RbAg3Te2 (P-3m1) / HSE06 / theoretical energy gap 2.6 eV
CaMnSiCO₆ (R3, #146) / DD-RSH-CAM / theoretical energy gap 6.8 eV
PbGe₂Te₃ (Cm, #8) / r2SCAN / E_f -0.2 eV atom⁻¹
KNaTeBr₆ (P312, #149), +1% uniaxial strain along [11-20] / LDA / strain energy Es 0.050 meV per atom / σ (uniaxial, tension positive) 0.054 GPa
CSi₃Ge₄ (R3m, #160) / r2SCAN / V/N 19 Å³/atom
RbSbTe₂ (R-3m, #166) / PET-OMat-S (machine-learned potential) / Voigt–Reuss–Hill shear modulus 13.55 GPa / VRH-averaged elastic modulus E 34.35 GPa / C11 45.27 GPa / C12 11.23 GPa / C13 17.32 GPa / C33 38.86 GPa
Y₃LuSb₂Te₂ (Cm, #8) / PBEsol / longitudinal wave velocity of the polycrystalline aggregate 4.063 km/s / isotropic aggregate VS 2.284 km/s / Debye temperature from elastic constants 249.1 K
InGa₃P₄ (P3m1, #156) / r2SCAN (remark: doubtful) / lattice thermal conductivity parallel to c (300 K) 36.84 W m⁻¹ K⁻¹
Zr₂CoNi (P2₁/m, #11), at 12 GPa / r2SCAN / average DOS within approximately ±0.2 eV of the Fermi level 0.742 states/eV per atom
CaAl2SeTe3 (P1) / HISS+SOC / hole effective mass (harmonic mean over directions) 0.907 m0
Ni₃Sn (I4/mmm, #139) / PBEsol+DMFT / max. long-lived d moment (PM state) 0.134 μ_B / max. instantaneous d moment 0.981 μ_B / mass enhancement m*/m 1.516
Sc₃SnO (Pm-3m, #221) / r2SCAN / average DOS within approximately ±0.2 eV of the Fermi level 0.954 states/eV per atom / direction-averaged Drude plasma frequency 4.234 eV / orientation-averaged ρλ product 9.677 10⁻¹⁶ Ω m²
Ca₂ScO₃ (Immm, #71) / HSE06 / average DOS within approximately ±0.2 eV of the Fermi level 0.230 states/eV per atom / Voigt–Reuss–Hill shear modulus 95.62 GPa / VRH-averaged elastic modulus E 232.4 GPa / Voigt-Reuss-Hill Poisson ratio ν_VRH 0.215 / longitudinal wave velocity of the polycrystalline aggregate 8.326 km/s / isotropic aggregate VS 5.016 km/s
V2Cu3Pd3 (C222) / PBEsol (remark: not the ground state) / V/N 13 Å³/atom
CuIn₂SbSe₂ (I-4m2, #119) / PET-OMat-S+D3(BJ) (machine-learned potential) / V/N 28 Å³/atom
MnIn (P6/mmm), -1% uniaxial strain along [11-20] / optB86b-vdW / total magnetic moment per atom 1.5 μ_B/atom
BaCuAg (Amm2, #38) / PBEsol / theoretical energy gap 0.0 eV
B7P2As3Sb2 (R3m) / HSE06 / theoretical energy gap 1.0 eV
ReB₂ (R-3m, #166) / HSE06 / average DOS within approximately ±0.2 eV of the Fermi level 0.212 states/eV per atom
Li2O (Fm-3m), +1% uniaxial strain along [001], other dimensions held / HSE06 / theoretical direct gap Eg,dir 6.965 eV
ScGaF6 (R-3) / PET-MAD-S 1.6 (machine-learned potential) (remark: without LO-TO splitting) / highest Γ-point phonon frequency 639 1/cm
SrCa₂LaNi (P4/mmm, #123), -2.25% biaxial strain in the (100) plane / SevenNet-l3i5 (machine-learned potential) (remark: without LO-TO splitting) / highest Γ-point phonon frequency 214 1/cm
In2S3 (C2/m), +2% biaxial strain in the (001) plane / r2SCAN / lowest zone-center optical phonon frequency (negative if imaginary) 24.73 1/cm / mean high-frequency relative permittivity 7.028 / orientationally averaged refractive index in the long-wavelength limit 2.651; vs lab value: In2S3 (γ, P-3m1): refractive index 3.06 (300 K, As-doped); unstrained In2S3 (I41/amd): electronic permittivity 6.5
Na₂HOCl (P4mm, #99) / HSE06+D3(BJ) / theoretical direct gap Eg,dir 5.726 eV